Pb<sub>3</sub>SrNaB<sub>3</sub>N<sub>6</sub> [R-3m]; r2SCAN; formation energy from the elements: -0.45 eV atom⁻¹
In<sub>2</sub>TiHf<sub>9</sub> [P4/mmm], zirconium-for-hafnium substitution (site 2 of 4), sublattice concentration 1/18; MS-PBEl; density of states within about 0.4 eV of the Fermi energy: 1.035 states/eV per atom
Fe3Al2B2 [Cmmm], (100) surface, 5.8 Å film; PBEsol (remark: doubtful: the cells may differ in a second way, such as a distortion that only some of them made, so their differences needn't come from the stated change); work function Φ: 4.35 eV
TlHBr<sub>2</sub> (1 0 0) surface [I4/mcm], d<sub>slab</sub> = 11.0 Å; SevenNet-0 (machine-learned potential) (remark: doubtful: the reference from which the result counts may be unsound); E<sub>surf</sub>: 0.03 J m-2
Pb<sub>5</sub>S<sub>2</sub>Se<sub>3</sub> (0 1 0) surface [Immm], d<sub>slab</sub> = 12.1 Å; HSEsol; EA: 3.22 eV
MnAg8Cu2 [C2/m]; HSE06; net magnetic moment μ: 0.41 μB per atom
Rh<sub>2</sub>Mg, (10-10) slab, thickness of about 13 Å, with substitution of the outermost Mg by Cd; HSE06; calculated band gap E<sub>g</sub>: 0.00 eV
La8Zn [I4/mmm], (110) surface, 22.6 Å film; HSEsol; density of states within about 0.2 eV of the Fermi energy: 1.072 states/eV per atom